Simulation summary

crystal & space group & system & method & remark & result \\
\hline
amorphous 1:3:2 indium-gallium-zinc oxide & - & Zn atom (bonded to 4 O; to 3 O without the defect; 3.06 Å from the defect) at an O vacancy (charge 0; the missing O was bonded to 3 In and 1 Ga; nearest metals Ga at 1.7 Å, In at 2.2 Å, In at 2.5 Å, In at 2.6 Å and Zn at 3.1 Å) & r2SCAN meta-GGA & such values missed their lab check; a learned potential made the glass & quadrupole coupling C_Q of ⁶⁷Zn 21.0 MHz; field-gradient asymmetry η 0.79 \\
an intermediate of the gas-phase protolysis PtCl2(CO)2 + CH3OH → Pt(CH3O)Cl(CO)2 + HCl & - & singlet, whose only reacting bonds are the old H-O and the new Pt-O & PW6B95-D3(BJ)//ωB97X-D3(BJ) & not checked against measurements & enthalpy at 298 K relative to the separated reactants 75.7 kJ/mol \\
cubic SiC (3C, F-43m) with 3.7% of the silicon atoms replaced by indium (1.8×10²¹ cm⁻³) & - & neutral dopants in a periodic supercell, undoped r2SCAN lattice parameters, without SOC & TASK on r²SCAN geometries & not checked against measurements; its carriers are neither clearly free nor bound; the valence band edge is ill-defined & shift on doping of the lowest level into which the valence band edge splits (minority spin) -0.292 eV; spectral weight of the lowest level into which the valence band edge splits (minority spin) 52 %; shift on doping of the second-lowest level into which the valence band edge splits (minority spin) 0.488 eV; spectral weight of the second-lowest level into which the valence band edge splits (minority spin) 44 % \\
gas-phase reaction Ru(MeCp)(dmpd) + H2 → Ru(MeCp)H + Hdmpd & - & dmpd: 2,4-dimethylpentadienyl & ωB97M-V//PBE0-D3(BJ) & not checked against measurements; unsure, as CCSD(T) disagrees & reaction enthalpy at 298 K 266.8 kJ/mol; Gibbs energy of reaction at 298 K and 1 bar 234 kJ/mol; Gibbs energy of reaction at 500 K and 1 bar 212 kJ/mol; Gibbs energy of reaction at 700 K and 1 bar 192 kJ/mol \\
Mo(NH)Br(ad) → Mo(HBr)N(ad) step on the Mo/N termination of β-Mo$_{2}$N(001) & - & - & harmonic transition-state theory on optB88-vdW//rev-vdW-DF2 & the same calculation in rev-vdW-DF2 missed its lab check on barriers; a lower path, on which other bonds change too, may exist; only an estimate, as no saddle converged & log10 of the forward rate constant in s⁻¹ (200 °C) -14.0; log10 of the forward rate constant in s⁻¹ (300 °C) -9.2; log10 of the forward rate constant in s⁻¹ (400 °C) -5.7; log10 of the backward rate constant in s⁻¹ (300 °C) 10.6 \\
•Si≡N3 defect near the interface of Si$_{3}$N$_{4}$ on polar-face Al$_{0.25}$Ga$_{0.75}$N & - & 5.1 Å into the amorphous Si3N4 from interface 2, the N face, (000-1), of Al0.25Ga0.75N against Si3N4, total charge 0, reaction: Si-H + H′2 → Si-H′ + HH′ & r²SCAN+rVV10 + transition-state theory with a kT/h prefactor & one path at one site in one model; the products have a lower arrangement; not checked against measurements & log10 of the zero-point-corrected reverse rate per second (at 125 °C) 7.1; log10 of the zero-point-corrected reverse rate per second (at 400 °C) 9.7 \\
CH$_{3}$CH(CH$_{3}$)NCHCNC(CH$_{3}$)CH$_{3}$ on Si-terminated NiSi$_{2}$(111) & - & - & optB88-vdW//rev-vdW-DF2 & the same calculation in rev-vdW-DF2 missed its lab check & formation energy (against CH4(g), NH3(g) and H2(g)) 6.82 eV \\
zb-Al$_{0.83}$Sc$_{0.17}$N:Ga with Ga on 8.33% of cation sites & - & fully relaxed, single Al$_{36}$Sc$_{8}$Ga$_{4}$N$_{48}$ SQS & DFT-LDA & not checked against measurements & energy relative to the wurtzite phase 65.2 meV per formula unit \\
zinc-blende GeSi & F-43m & Ru on Ge's site, ordered model, neutral, 1e20 defects/cm³ & HSE06 (partly with r²SCAN force constants) + T-matrix and Boltzmann transport & the same calculation in r2SCAN missed its lab check; from a small supercell, whose images affect the defect strongly; the real, disordered material conducts heat much less well & reduction of the lattice thermal conductivity at 300 K 38 %; added thermal resistivity at 300 K 4.7 m K/kW \\
dissociation step *SiCl$_{3}$CH$_{2}$CHCH$_{2}$ → *CH$_{2}$CHCH$_{2}$ + *SiCl$_{3}$ on the (110) facet of CoSi$_{2}$ terminated by both Co and Si & - & - & r²SCAN+rVV10//rev-vdW-DF2 & the same calculation in rev-vdW-DF2 missed its lab check; only an estimate, as no saddle converged & activation barrier from the adsorbed reactant 1.15 eV; energy of the transition state relative to the gas-phase reactant -0.47 eV \\
Y-doped polar orthorhombic ZrO$_{2}$ (Pca2₁) with Y on 6.25% of cation sites and charge-compensating vacancies on 1.56% of O sites & - & no applied stress, Zr$_{30}$Y$_{2}$O$_{63}$ quasirandom supercell (one configuration), homogeneous reversal via polar-spacer layer interchange & r²SCAN+rVV10 & - & mean travel of the anions relative to the cations 0.523 Å; effective charge of an anion over its travel -1.97 e \\
amorphous In-Ga-Zn oxide (In:Ga:Zn = 2:2:1) & - & Zn atom (bonded to 4 O and 1 H; to 5 O without the defect; 1.85 Å from the defect) at interstitial H (charge -1; as H on metal; nearest metals Ga at 1.8 Å, Zn at 1.9 Å, In at 2.0 Å, Ga at 3.3 Å and Zn at 3.7 Å) & LAK on r²SCAN geometries & such values missed their lab check; a learned potential made the glass; usually not the lowest form at this charge & quadrupole coupling C_Q of ⁶⁷Zn 22.5 MHz \\
gaseous CoO(OH)2 & - & name: dihydroxooxocobalt & CCSD(T)//ωB97X-D3(BJ) & not checked against measurements; a large triples correction & adiabatic ionization energy (the cation is rearranged) 10.35 eV \\
RuO4 adsorbed on β-Si3N4(0001) with 6.0 NH2 and 6.0 NH per nm² & - & coverage 0.67 per nm², intact & r²SCAN+rVV10 & the gap nearly closes, so it's sensitive to the cell and method & net Bader charge on the adsorbate -0.31 e; vacuum level shift on adsorption 0.79 eV \\
CC(O)O adsorbed on Ru(10-15) & - & - & RPBE//rev-vdW-DF2 & the same calculation in rev-vdW-DF2 missed its lab check & formation energy (against CH4(g), H2O(g) and H2(g)) 3.02 eV \\
Si & - & Ga–Co defect pair (Ga$_\text{Si}$–Co$_\text{i}$), charge-state-specific ground-state geometry & HSE06 hybrid DFT & - & relaxation volume (charge 0) 6.8 Å³; slope of the formation energy with tensile biaxial strain in the (001) plane (charge 0) -53 meV/%; slope of the formation energy with tensile strain under uniaxial stress along [110] (charge 0, minimum over orientations) -29 meV/%; slope of the formation energy with tensile strain under uniaxial stress along [110] (charge 0, maximum over orientations) -20 meV/% \\
aqueous-phase Si-N cleavage by HF + AcOH in Si(NHSiH$_{3}$)$_{3}$-NH$_{2}$ (SiN cluster model) & - & associative reaction path, 1 M etchant as a preformed complex, 3 added explicit waters & ωB97M-V/SMD//B3LYP-D4 & this method missed its lab check & electronic energy of the reactant complex relative to the separated reactants -75.4 kJ/mol; electronic energy of the first transition state relative to the separated reactants (Si-F forms) -67.1 kJ/mol; electronic energy of the intermediate relative to the separated reactants (adduct) -132.9 kJ/mol; electronic energy of the second transition state relative to the separated reactants (Si-N breaks) -87.1 kJ/mol; electronic energy of the product complex relative to the separated reactants -138.3 kJ/mol \\
gas-phase electron-impact dissociative ionization e + CClI$_{2}$ → CI$_{2}$⁺ + Cl + 2e & - & - & ωB97M-V//ωB97X-D3(BJ) & not checked against measurements & thermochemical threshold energy at 0 K 11.36 eV \\
BeTe & F$\bar{4}$3m, cubic & (111) extrinsic stacking fault, image separation of 52 Å & r2SCAN meta-GGA & not checked against measurements; a shift away from the gap comes only from the repetition & theoretical band gap narrowing -0.015 eV; valence band edge relative to the perfect crystal's 0.016 eV; conduction band edge relative to the perfect crystal's 0.032 eV \\
the gas-phase dissociative electron attachment e⁻ + EtPO3H2 → CH2P(O)(OH)2⁻ + CH3 & - & parent molecule: ethylphosphonic acid & ωB97M-V//ωB97X-D3(BJ) & not checked against measurements & thermochemical threshold energy at 0 K 1.99 eV \\
adsorbate-free W (110) facet & - & O atom (in CO; bonded to C) of reacted tricarbonyl(2,3-dimethylbutadiene)ruthenium (split into C8H10O2Ru (on W) and CO (on W)), θ = 0.88 nm⁻² & r²SCAN+rVV10 & other products may be lower & bond length O-C 1.18 Å; height above the adsorbate-free surface's top heavy atom 2.8 Å \\
Al-doped polar orthorhombic HfO$_{2}$ (Pca2₁) with Al on 6.25% of cation sites and charge-compensating vacancies on 1.56% of O sites & - & (001) film, 0% biaxial strain, Hf$_{30}$Al$_{2}$O$_{63}$ SQS cell, single domain, axis 1 = long axis, axis 3 ∥ P (fluorite reference) & DFT-LDA & not checked against measurements & elastic constant C11 374 GPa; elastic constant C22 405 GPa; elastic constant C33 412 GPa; elastic constant C23 142 GPa; elastic constant C13 122 GPa; elastic constant C12 153 GPa \\
amorphous InGaZnO4 with 6.9 OH per nm² & - & etch step HCl(g) → Cl (on 1 Ga) + H (on 1 O) (HCl splitting its H-Cl bond, starting over Zn and O), 1.16 nm² cell & RPBE//r²SCAN+rVV10 & not checked against measurements; one patch of a glass that a learned potential made; other bonds change too; the surface is metastable, as it has a lower form & energy of the same dissociation (from the separated reactants to its lowest product found, which may be bonded otherwise than in the equation) -1.37 eV \\
H$_{2}$O$_{2}$(ads) on Cu(111) & - & - & r²SCAN+rVV10//rev-vdW-DF2 & the same calculation in rev-vdW-DF2 missed its lab check on binding energies & harmonic free energy of adsorption at 10 Pa (200 °C) 0.53 eV; harmonic free energy of adsorption at 10 Pa (300 °C) 0.74 eV; harmonic free energy of adsorption at 10 Pa (400 °C) 0.95 eV \\
a free-standing (111) film of 5 cation layers cut from cubic (fluorite, Fm-3m) CeO2 & - & with 1 NH3 taken up on each face per 51 Å² cell & PBEsol on r²SCAN+rVV10 geometries & not checked against measurements; sensitive to the arrangement of H & magnitude of the difference between its faces' vacuum levels 0.00 eV \\
gaseous RhCp(C2H4)(CO) & - & name: carbonyl(cyclopentadienyl)(ethylene)rhodium & ωB97M-V//ωB97X-D3(BJ) & not checked against measurements & vertical ionization energy 7.51 eV; adiabatic ionization energy 7.03 eV; adiabatic electron affinity 0.14 eV; anion vertical detachment energy 0.85 eV \\
SeI(g) + e⁻ → Se(g) + I⁻(g) & - & - & CCSD(T)//ωB97X-D3(BJ) & not checked against measurements & thermochemical threshold energy at 0 K -1.06 eV \\
single-silanol-terminated (101) surface of α-cristobalite SiO$_{2}$ with a hydroxyl density of 4.9 nm⁻² & - & etch step (*O)3TiF + H2O(g) → (*O)2TiF(OH)···*OH (H2O adding across the Ti-O back bond; Ti in place of the reacting Si atom), computational cell spanning 1.63 nm² in the surface plane & r²SCAN+rVV10 & charges from the smooth valence density & total Bader charge of the atoms that came from the gas (at the transition state) 0.07 e; total Bader charge of the atoms that came from the gas (with the products adsorbed) 0.13 e \\
(001)-oriented monoclinic HfO$_{2}$ with an aminated surface of 3.8 NH$_{2}$ bridges and 3.8 OH bridges per nm² & - & reaction N-H* + SiMe3(NMe2) → N-SiMe3* + HNMe2 (SiMe3(NMe2) = (dimethylamino)trimethylsilane), cell footprint 1.06 nm² & rev-vdW-DF2//r²SCAN+rVV10 & r2SCAN+rVV10 missed its lab check on barriers; a lower path may exist; the slab has a lower form & activation barrier (from the adsorbed state) 1.49 eV; transition-state energy (relative to the separated reactants) 0.89 eV \\
gaseous NF⁻ & - & doublet, anion of: nitrogen monofluoride & ωB97X-D3(BJ) & - & N-F distance 1.477 Å \\
one Mn atom on suspended single-layer 1H-MoTe$_{2}$ containing one Mo vacancy & - & adatom at its adsorption site, supercell with 62 sheet atoms & r²SCAN+rVV10 & - & highest filled level relative to the vacuum (on the atom's side) -4.52 eV; lowest empty level relative to the vacuum (on the atom's side) -4.14 eV \\
TaN(10$\bar{1}$1) surface reaction CH$_{3}$OH* → CH$_{3}$O* + H* (ε phase, N-terminated slab) & - & - & rev-vdW-DF2 & - & O-H distance in the transition state (breaking bond) 1.17 Å; magnitude of the transition state's imaginary frequency (rigid slab) 923 cm-1; net Bader charge on the adsorbate in the transition state -0.08 e; zero-point correction to the forward barrier -0.14 eV \\